Computed values

When molybdenum diphosphide (MoP2) (Cmc2_1) (crystal structure from r2SCAN, cell edges a, c, b in order of increasing length) is calculated with r2SCAN+SOC, the ρ₀λ product along a (constant mean free path approximation) is 44.0 ×10⁻¹⁶ Ω m², the ρλ along the b axis at constant λ is 91.7 ×10⁻¹⁶ Ω m², the ρλ along the c axis at constant λ is 34.9 ×10⁻¹⁶ Ω m² and the resistivity times electron mean free path (same λ for all states, from the directional mean of the conductivity) is 48.1 ×10⁻¹⁶ Ω m². We ran DFT-PBEsol on LiIr3 (Imm2) (r2SCAN structure, axes a < c < b) and found that its ρ₀λ product along a (constant mean free path approximation) is 5.54 ×10⁻¹⁶ Ω m², its ρλ along the b axis at constant λ is 10.7 ×10⁻¹⁶ Ω m², its ρλ along the c axis at constant λ is 8.56 ×10⁻¹⁶ Ω m² and its resistivity times electron mean free path (same λ for all states, from the directional mean of the conductivity) is 7.69 ×10⁻¹⁶ Ω m². When intermetallic LaCu2 (P6/mmm) is calculated with DFT-PBEsol (remark: not checked against measurements), the ρ₀λ product along a (constant mean free path approximation) is 9.58 ×10⁻¹⁶ Ω m², the ρλ along the c axis at constant λ is 15.6 ×10⁻¹⁶ Ω m² and the direction-averaged ρ₀λ product (constant mean free path approximation) is 11.0 ×10⁻¹⁶ Ω m². When the calcium aluminum germanide CaAl2Ge2 (P-3m1) (geometry optimized at the r²SCAN level) is calculated with DFT-HSE06 (remark: its Fermi surface is small, so slight doping could change this greatly), the ρ₀λ product along a (constant mean free path approximation) is 384 ×10⁻¹⁶ Ω m², the ρλ along the c axis at constant λ is 1040 ×10⁻¹⁶ Ω m² and the resistivity times electron mean free path (same λ for all states, from the directional mean of the conductivity) is 486 ×10⁻¹⁶ Ω m². We ran DFT-r2SCAN on MoSi2-type PdTi2 (geometry optimized at the r²SCAN level) and found that its ρ₀λ product along a (constant mean free path approximation) is 10.1 ×10⁻¹⁶ Ω m², its ρλ along the c axis at constant λ is 14.1 ×10⁻¹⁶ Ω m² and its resistivity times electron mean free path (same λ for all states, from the directional mean of the conductivity) is 11.2 ×10⁻¹⁶ Ω m². When the lutetium palladium silicide LuPd2Si2 (I4/mmm) (geometry optimized at the r²SCAN level) is calculated with r2SCAN+SOC, the ρ₀λ product along a (constant mean free path approximation) is 14.5 ×10⁻¹⁶ Ω m², the ρλ along the c axis at constant λ is 7.54 ×10⁻¹⁶ Ω m² and the resistivity times electron mean free path (same λ for all states, from the directional mean of the conductivity) is 11.1 ×10⁻¹⁶ Ω m². We ran r2SCAN+SOC on intermetallic ZrCu2Zn (Fm-3m) (geometry optimized at the r²SCAN level) and found that its ρ₀ × λ, isotropic constant electron mean free path is 15.1 ×10⁻¹⁶ Ω m². We ran DFT-HSE06 on L12 Ir3Sc (Pm-3m) (geometry optimized at the r²SCAN level) and found that its ρ₀ × λ, isotropic constant electron mean free path is 7.24 ×10⁻¹⁶ Ω m². When Li2Ni12P7 (P-6) (r2SCAN structure) is calculated with DFT-r2SCAN, the ρ₀λ product along a (constant mean free path approximation) is 25.4 ×10⁻¹⁶ Ω m², the ρλ along the c axis at constant λ is 11.9 ×10⁻¹⁶ Ω m² and the resistivity times electron mean free path (same λ for all states, from the directional mean of the conductivity) is 18.5 ×10⁻¹⁶ Ω m². When intermetallic CaCu4In (F-43m) (geometry optimized at the r²SCAN level) is calculated with r2SCAN+SOC, the ρ₀ × λ, isotropic constant electron mean free path is 11.9 ×10⁻¹⁶ Ω m². We ran r2SCAN+SOC on the yttrium nickel boride YNi2B2 (C2/c) (r2SCAN-relaxed structure, b < c < a) and found that its resistivity times electron mean free path (same λ for all states, from the directional mean of the conductivity) is 15.8 ×10⁻¹⁶ Ω m². We ran DFT-HSE06 on B32 ZnLi (remark: not checked against measurements) and found that its ρ₀ × λ, isotropic constant electron mean free path is 8.42 ×10⁻¹⁶ Ω m². When CaPdIn2 (Cmcm) (r2SCAN structure, axes a < c < b) is calculated with DFT-PBEsol, the ρ₀λ product along a (constant mean free path approximation) is 15.7 ×10⁻¹⁶ Ω m², the ρλ along the b axis at constant λ is 19.7 ×10⁻¹⁶ Ω m², the ρλ along the c axis at constant λ is 12.2 ×10⁻¹⁶ Ω m² and the resistivity times electron mean free path (same λ for all states, from the directional mean of the conductivity) is 15.3 ×10⁻¹⁶ Ω m². We ran DFT-HSE06 on niobium(II) sulfide (NbS) (P-6m2) (remark: not checked against measurements) and found that its ρ₀λ product along a (constant mean free path approximation) is 9.40 ×10⁻¹⁶ Ω m², its ρλ along the c axis at constant λ is 6.37 ×10⁻¹⁶ Ω m² and its direction-averaged ρ₀λ product (constant mean free path approximation) is 8.11 ×10⁻¹⁶ Ω m². We ran r2SCAN+SOC on ε-Cu3Sn (Pmmn) (r2SCAN structure, axes a < c < b) and found that its ρ₀λ product along a (constant mean free path approximation) is 9.51 ×10⁻¹⁶ Ω m², its ρλ along the b axis at constant λ is 9.56 ×10⁻¹⁶ Ω m², its ρλ along the c axis at constant λ is 10.4 ×10⁻¹⁶ Ω m² and its resistivity times electron mean free path (same λ for all states, from the directional mean of the conductivity) is 9.79 ×10⁻¹⁶ Ω m². When fcc Ir (Fm-3m) (r2SCAN structure) is calculated with DFT-r2SCAN, the ρ₀ × λ, isotropic constant electron mean free path is 3.73 ×10⁻¹⁶ Ω m².